Relaxed structures from a DFT study of the aqueous equilibrium [Ir(H2O)6]³⁺ + C2H4NO2⁻ ⇌ [Ir(C2H4NO2)(H2O)4]²⁺ + 2 H2O; ligand, in any protonation state: glycinate

They can include metastable forms and fragments. Learned potentials proposed many of the starting structures.

A dissolved species (2 C, 12 H, 1 Ir, 1 N and 6 O atoms, charge +2, singlet), relaxed in B3LYP-D4 in a continuum of water:
22
pbc="F F F"
Ir 0.358 -0.034 -0.365
N -1.267 0.949 0.394
C -1.822 0.178 1.541
C -0.782 -0.759 2.137
O 0.263 -1.01 1.394
O -0.946 -1.276 3.239
H -1.993 1.094 -0.315
H -0.979 1.883 0.706
H -2.212 0.853 2.314
H -2.651 -0.448 1.178
O 0.416 0.971 -2.208
O 2.049 -1.086 -1.079
O 1.565 1.392 0.52
O -0.925 -1.414 -1.217
H 1.25 0.833 -2.694
H 0.305 1.936 -2.14
H 2.834 -0.986 -0.51
H 1.903 -2.045 -1.161
H 2.297 1.696 -0.048
H 1.973 1.081 1.349
H -0.82 -1.496 -2.182
H -0.816 -2.313 -0.854

A dissolved species (2 C, 12 H, 1 Ir, 1 N and 6 O atoms, charge +2, singlet), relaxed in B3LYP-D4 in a continuum of water:
22
pbc="F F F"
Ir 0.346 -0.054 -0.345
N -1.298 0.877 0.44
C -1.846 0.053 1.553
C -0.794 -0.89 2.12
O 0.265 -1.089 1.38
O -0.96 -1.456 3.197
H -2.024 1.039 -0.266
H -1.028 1.803 0.789
H -2.25 0.69 2.35
H -2.663 -0.572 1.162
O 0.369 1.032 -2.145
O 2.028 -1.125 -1.055
O 1.53 1.356 0.594
O -0.899 -1.444 -1.237
H 1.087 0.785 -2.755
H 0.445 1.996 -2.023
H 2.678 -0.578 -1.531
H 2.526 -1.564 -0.342
H 2.346 1.569 0.104
H 1.816 1.069 1.481
H -1.196 -1.181 -2.128
H -0.478 -2.317 -1.341

A dissolved species (2 C, 12 H, 1 Ir, 1 N and 6 O atoms, charge +2, singlet), relaxed in B3LYP-D4 in a continuum of water:
22
pbc="F F F"
Ir 0.407 -0.06 -0.303
N -1.253 0.927 0.375
C -1.837 0.181 1.524
C -0.805 -0.723 2.182
O 0.273 -0.971 1.488
O -1.003 -1.215 3.29
H -1.961 1.054 -0.356
H -0.98 1.871 0.674
H -2.261 0.873 2.264
H -2.645 -0.465 1.152
O 0.598 0.92 -2.155
O 2.105 -1.17 -0.899
O 1.561 1.413 0.573
O -0.801 -1.521 -1.128
H -0.111 1.557 -2.356
H 0.627 0.311 -2.915
H 2.791 -0.637 -1.34
H 2.553 -1.615 -0.156
H 2.259 1.762 -0.011
H 2.011 1.106 1.382
H -1.209 -1.252 -1.972
H -0.317 -2.346 -1.315

A dissolved species with 12 outer waters (2 C, 36 H, 1 Ir, 1 N and 18 O atoms, charge +2, singlet), relaxed in B3LYP-D4 in a continuum of water:
58
pbc="F F F"
Ir -0.35 -0.444 0.198
N -2.098 0.162 1.094
C -2.627 -0.948 1.923
C -1.501 -1.858 2.384
O -0.407 -1.817 1.697
O -1.649 -2.61 3.358
H -2.815 0.48 0.425
H -1.905 0.975 1.689
H -3.188 -0.569 2.788
H -3.309 -1.557 1.31
O -0.255 0.985 -1.308
O 1.481 -1.124 -0.633
O 0.77 0.839 1.396
O -1.449 -1.758 -0.96
H -0.802 1.799 -1.128
H -0.491 0.64 -2.221
H 1.994 -0.313 -0.86
H 2.05 -1.544 0.099
H 1.572 1.124 0.872
H 1.131 0.352 2.198
H -2.191 -1.303 -1.48
H -0.864 -2.158 -1.656
O -3.878 1.536 -0.838
H -4.746 1.959 -0.75
H -3.208 2.26 -0.813
O -0.796 -0.033 -3.688
H -0.337 -0.897 -3.623
H -0.415 0.441 -4.466
O -0.928 2.976 1.957
H -0.612 3.719 2.493
H -0.173 2.353 1.884
O 0.391 -2.411 -2.809
H 0.658 -3.291 -3.117
H 1.068 -2.118 -2.161
O 1.877 -0.511 3.375
H 1.408 -1.163 3.964
H 2.493 -0.024 3.944
O 5.07 -0.104 0.692
H 5.754 -0.315 0.037
H 5.554 0.245 1.458
O -3.223 -0.562 -2.451
H -2.527 -0.249 -3.068
H -3.512 0.238 -1.95
O -1.684 3.129 -0.626
H -1.492 3.976 -1.057
H -1.419 3.226 0.326
O 0.239 1.311 -5.847
H 1.008 1.856 -5.617
H -0.395 1.936 -6.232
O 3.027 -1.954 1.286
H 3.827 -1.422 1.084
H 2.641 -1.503 2.074
O 0.63 -2.357 4.904
H 1.166 -3.165 4.923
H -0.169 -2.592 4.376
O 2.851 1.227 -0.236
H 3.045 2.054 -0.702
H 3.714 0.876 0.091
